DFT results

hybrid DFT (HSE06) run on ZrScS (P4/nmm), In_Sc, 1 in every 8 substituted finished: density of states within about 0.4 eV of the Fermi level = 0.540 states/eV per atom
HSE12s run on IrMnCaGe₂ (I4̄m2), Ni_Ir, 20% Ni doping finished: density of states within about 0.4 eV of the Fermi level = 0.324 states/eV per atom, spin polarisation near the Fermi level = 13.70 %, net spin moment of the cell = 20.73 μB, largest spin moment on one atom = 4.317 μB
DFT (r2SCAN) run on RuGa (P4/mmm), In substituting for Ga, under -1.5% of biaxial strain in the (001) plane, 25% In finished: density of states within about 0.4 eV of the Fermi level = 0.844 states/eV per atom
MVS run on BiNiTe (P3m1) finished: density of states within about 0.4 eV of the Fermi level = 0.427 states/eV per atom
DFT (PBEsol) run on InCr₅V₆ (Immm) finished: density of states within about 0.4 eV of the Fermi level = 0.902 states/eV per atom
DFT (r2SCAN) run on SrGe₂P₂ (R3̄m) finished: density of states within about 0.4 eV of the Fermi level = 0.083 states/eV per atom
DFT (PBEsol) run on AlAuNb (P6̄m2), V_Nb×, supercell size: 36 atoms finished: density of states within about 0.4 eV of the Fermi level = 0.601 states/eV per atom
DFT (LDA) run on AlAu₂Ca (Pnma) finished: density of states within about 0.4 eV of the Fermi level = 0.351 states/eV per atom
DFT (r2SCAN) run on Al4Zr2C5 (R-3m), Cl substituting for C (next to 3 Al and 3 Zr), 1 in 20 finished: density of states within about 0.4 eV of the Fermi level = 0.117 states/eV per atom
r²SCAN+rVV10 run on Rh₇W (Fm3̄m), W_Rh× (next to 12 Rh), supercell size: 32 atoms finished: density of states within about 0.4 eV of the Fermi level = 0.974 states/eV per atom
v2-sregTM run on Al₂La₆O (Fm3̄m) finished: density of states within about 0.4 eV of the Fermi level = 1.086 states/eV per atom
DFT (r2SCAN) run on Ta₄Ti (R3̄m) finished: density of states within about 0.4 eV of the Fermi level = 1.416 states/eV per atom
BEEF-vdW run on AlAg₅ (Cmmm) finished: density of states within about 0.4 eV of the Fermi level = 0.302 states/eV per atom
DFT (PBEsol) run on Ru3AuAl4 (Pmmm), Ge substituting for Al (next to 6 Al and 8 Ru), 1 in 16 finished: density of states within about 0.4 eV of the Fermi level = 0.223 states/eV per atom
DFT (PBEsol) run on Cu₂YMg₄ (R3̄m), Y_Mg× (4-fold site), supercell size: 28 atoms finished: density of states within about 0.4 eV of the Fermi level = 0.504 states/eV per atom
DFT (r2SCAN) run on AuTi₆As₂ (P31m), Cᵢ×, supercell size: 27 atoms finished: density of states within about 0.4 eV of the Fermi level = 0.667 states/eV per atom